{"formula": "a-InGaZnO4 (cooling rate 3 K/ps)", "case": "In atom (bonded to 6 O; 3.70 Å from the defect) at interstitial H (charge +1; as a hydroxyl; nearest metals Ga at 2.3 Å, In at 2.5 Å, In at 2.8 Å, In at 3.1 Å and Zn at 3.2 Å)", "xc": "LAK on r2SCAN geometries", "remark": "such values missed their lab check, which had only other elements; a learned potential made the glass", "quadrupole coupling C_Q of ¹¹⁵In [MHz]": 112}